First-principles data

According to MACE-MPA-0 (machine-learned potential), SrPbCu4O4 in I-4m2 (remark: doubtful: the cell and its end members may not have kept one structure) has a SrCu2O2–PbCu2O2 mixing energy (I41/amd endmembers as reference) of -1.386 meV/atom.